Benchmark for VCoSb (F-43m)

### Lattice constant a
| source | value | notes |
|---|---|---|
| DFT-PBEsol | 5.746 Å | calculated |
| expt. | 5.801 Å | half-Heusler |
| expt. | 5.8 Å | half-Heusler |

### Net moment
| source | value | notes |
|---|---|---|
| r2SCAN+rVV10 | 0.333 μB/atom | calculated |
| DFT-r2SCAN | 0.333 μB/atom | calculated |
| DFT-PBE | 0.333 μB/atom | calculated |
| expt. | 0.06 μB | saturation moment per atom, C1b, annealed at 850 C, weak itinerant ferromagnet, static magnetization |